DFT results

Within DFT-r2SCAN, the SnS-type phase of monolayer SnS (under +2% uniaxial strain along the armchair direction, zigzag lattice constant fixed, relaxed from a polar initial structure) (remark: not checked against measurements) is found to have a lattice period along the armchair axis of 4.575 Å, an a_zigzag of 3.946 Å, a vertical distance between the topmost and bottommost atoms of 2.92 Å, a polar cation displacement along the armchair direction of 0.561 Å, a 2D polarisation P∥ parallel to the layer of 404 pC/m and an effective charge per metal atom averaged over the polar displacement of 4.1 e.
Within PBEsol + Boltzmann transport with electron-phonon scattering, LiAg₂Al (space group #225) (remark: the same calculation in r2SCAN missed its lab check) is found to have a phonon contribution to the electrical resistivity at 295 K of 4.60 μΩ cm and a phonon-limited electron mean free path at 295 K, calculated as ρλ divided by the phonon-limited resistivity of 18.8 nm.
Within DFT-r2SCAN, Vac_W in 2H-WSe₂ (2H polytype, experimental lattice constants, charge state 0) (remark: such values missed their lab check, which had only other elements; the ground state's spin is unsure) is found to have a mean Se 3d BE shift vs. defect-free bulk in the initial-state approximation (4 atoms 2.5 Å from the defect centre, lower-valued of 2 groups at this distance) of -0.54 eV, an average initial-state Se 3d core-level shift (CLS, binding-energy scale) from pristine bulk for 2 atoms in the shell 2.5 Å from the defect center, higher in value of the shell's 2 environments of -0.46 eV, an initial-state W 4f core-level binding-energy shift relative to the perfect crystal, averaged over 6 atoms 3.3 Å from the defect center of 0.21 eV and an initial-state Se 3d core-level binding-energy shift relative to the perfect crystal, averaged over 4 atoms 4.1 Å from the defect center of 0.10 eV.
Within harmonic transition-state theory on r²SCAN+rVV10//rev-vdW-DF2, the elementary step C₂H₆_ad → 2 CH₃_ad on Al-terminated RuAl(100) (remark: the same calculation in rev-vdW-DF2 missed its lab check on barriers) is found to have a log10 k_fwd (s⁻¹) at 200 °C of -12.7, a log10 k_fwd (s⁻¹) at 300 °C of -8.2, a log10 k_fwd (s⁻¹) at 400 °C of -5.0, a 300 °C reverse rate constant per site at unit coverages, log10(k/s⁻¹) of -10.1 and a log10 of the reactive sticking coefficient at 300 °C of -20.2.